DFT results

NH3* + I* -> NH2* + HI* on Al/Ir-terminated IrAl (110) by rev-vdW-DF2 => N-H distance in the transition state (breaking bond) 1.81 Å, H-I distance in the transition state (forming bond) 1.73 Å, magnitude of the transition state's imaginary frequency (rigid slab) 227 cm-1, net Bader charge on the adsorbate in the transition state -0.41 e, zero-point correction to the forward barrier -0.19 eV